## baddeleyite-type HfO2, N_{O}-Sn_{Hf} complex, in its lowest form at each charge
DD-r²SCAN results
remark: not checked against measurements
relaxation volume ΔV_rel of the -1 charge state, Fermi energy at the valence band edge: 4.7 Å^3
relaxation volume ΔV_rel of the -1 charge state, Fermi energy at the conduction band edge: 3.4 Å^3
∂E^f/∂ε_biax, (001) plane, tensile ε > 0, q = -1, EF = VBM: -21 meV/%
formation energy change per unit tensile strain under [100] uniaxial stress, q = -1, EF at the valence band maximum: -71 meV/%

## corundum (Al2O3), C_{O}-Zr_{Al} complex, in its lowest form at each charge
HSE results
remark: not checked against measurements
relaxation volume ΔV_rel of the 0 charge state: 15.5 Å^3

## 4H-SiC, C_{Si}-Mg_{Si} complex, in its lowest form at each charge
HSE results
remark: not checked against measurements
relaxation volume ΔV_rel of the -1 charge state, Fermi energy at the valence band edge: -2.5 Å^3
relaxation volume ΔV_rel of the -1 charge state, Fermi energy at the conduction band edge: -2.8 Å^3
∂E^f/∂ε_biax, (001) plane, tensile ε > 0, q = -1, EF = VBM: 85 meV/%
rate of change of the formation energy with uniaxial-stress tensile strain along [100], q = -1, Fermi energy at the valence band edge, lowest value over orientations: 12 meV/%
upper limit over orientations of the formation energy vs. tensile strain slope, uniaxial stress along [100], charge -1, Fermi energy at the valence band edge: 61 meV/%